| formula | space group | system | theory | result |
|---|---|---|---|---|
| ReSTe | R3m | - | r²SCAN+rVV10 | density of states N(E) averaged over approximately E_F ± 0.2 eV 0.750 states/eV per atom; ⟨v_F⟩ 3.117 10⁵ m/s |
| TaAl | R-3m | - | WC | density of states N(E) averaged over approximately E_F ± 0.2 eV 0.618 states/eV per atom; ⟨v_F⟩ 4.890 10⁵ m/s |
| N1 V1 Zr2 | P6_3/mmc | lattice parameters set to Zr2AlN values | GGA-PBE | density of states N(E) averaged over approximately E_F ± 0.2 eV 0.918 states/eV per atom; degree of spin polarisation around E_F 26.81 %; largest local spin magnetic moment μ_spin 1.371 μ_B |
| Cu3 P4 Sb2 | P-43m | - | r²SCAN | density of states N(E) averaged over approximately E_F ± 0.2 eV 0.515 states/eV per atom |